Calculated properties

According to binary-encounter-Bethe (BEB) theory on G0W0 levels//ωB97X-D3(BJ), gaseous OF (name: oxygen monofluoride) (remark: not checked against measurements) has a total ionisation cross section σ_ion for 15 eV electrons of 0.0611 Å², a total ionisation cross section σ_ion for 20 eV electrons of 0.349 Å², a total ionisation cross section σ_ion for 30 eV electrons of 1.17 Å², a total ionisation cross section σ_ion for 50 eV electrons of 2.14 Å², a total ionisation cross section σ_ion for 70 eV electrons of 2.57 Å² and a total ionisation cross section σ_ion for 100 eV electrons of 2.78 Å².

According to binary-encounter-Bethe (BEB) theory on G0W0 levels//ωB97X-D3(BJ), gaseous CoF2(OH) (name: difluoro(hydroxo)cobalt) (remark: not checked against measurements) has a total ionisation cross section σ_ion for 15 eV electrons of 0.215 Å², a total ionisation cross section σ_ion for 20 eV electrons of 1.44 Å², a total ionisation cross section σ_ion for 30 eV electrons of 3.61 Å², a total ionisation cross section σ_ion for 50 eV electrons of 5.95 Å², a total ionisation cross section σ_ion for 70 eV electrons of 6.96 Å² and a total ionisation cross section σ_ion for 100 eV electrons of 7.49 Å².